Simulation summary

According to rVV10, the Re_In defect (site 1 of 2) in epsilon-indium monoselenide (6.25% Re doping) (remark: doubtful: the moment doesn't fit the electron count, so bands are partly filled on this k-mesh) has a total magnetic moment per cell of 1.556 μ_B and a maximum local spin moment of 0.817 μ_B. At the r²SCAN level, the F_C defect (next to 3 Hf and 3 Zr) in rhombohedral Hf₂Zr₃C₂N₃ (R3m, rhombohedral) (1 out of 8) shows a cell length a of 3.267 Å, a c of 40.01 Å, an average bond length at the dopant site (6 nearest neighbors) of 2.448 Å and a relative change in volume per atom of 0.274 %.